DFT results

Crystal; Space group; System; Theory; Remark; CBM effective mass [mₑ]
Ba3NiNb2O9; P-3m1; -2.25% uniaxial strain along [11-20]; DFT (PBEsol); doubtful; 1.00
AgNaO2; Cmcm, orthorhombic; -; r2SCAN meta-GGA; -; 0.76
Ag2BaSiS3Se; Cmm2, orthorhombic; -; DFT (PBEsol); -; 0.21
NaCuCdS2; P3m1; at 4.5 GPa; r2SCAN meta-GGA; -; 0.20
SiS2; I4/mcm, tetragonal; on the lattice of SiSe2; HSE06+D3; -; 0.80
Be3MgTe4; P-43m, cubic; -; r2SCAN meta-GGA; -; 0.42
Al2Se3S2; Cm, monoclinic; on the lattice of Ga2Se3S2; r2SCAN meta-GGA; -; 0.68
SnLi2Br6; P-31m, trigonal; -; DFT-LDA; -; 0.40
ZnN6; C2; -2% biaxial strain in the (001) plane; r2SCAN meta-GGA; doubtful; 1.24
Nb2Sr3O8; R-3m, rhombohedral; -; mBJ; -; 1.92
C3F5AuClN; P21/m, monoclinic; -; MS-B86bl; -; 2.98
C2H2N6O4; P21/c, monoclinic; at 4 GPa; rVV10; doubtful; 4.89